Al₁₆Ni₃Y₄ (space group P4/mmm, no. 123)
functional: r²SCAN
mean Bader charge on yttrium atoms: 1.35 e
mean Bader charge on nickel atoms: -3.06 e
mean Bader charge on aluminum atoms: 0.24 e

delta-tungsten mononitride (space group P6̄m2, no. 187)
functional: r²SCAN
reflectance (λ = 450 nm): 37 %
reflectance (λ = 550 nm): 58 %
reflectance (λ = 633 nm): 83 %
reflectance (λ = 650 nm): 85 %